{"compound": "hexagonal La2O3", "system": "complex formed by a missing La atom and a Hf-on-La substitution, charge -1, spin 1/2, about C1 symmetry, nucleus: La with 7 O at 2.32 to 2.89 Å, 2.65 Å from the atom with the most spin", "method": "HSE06", "remark": "this charge is never the stable one; not fully relaxed; the isotropic part lacks core polarization", "eigenvalue of the ¹³⁹La hyperfine interaction tensor with the smallest absolute value [MHz]": -7.76, "intermediate-magnitude principal value of the HFC tensor A(¹³⁹La) [MHz]": -11.3, "eigenvalue of the ¹³⁹La hyperfine interaction tensor with the largest absolute value [MHz]": -11.8}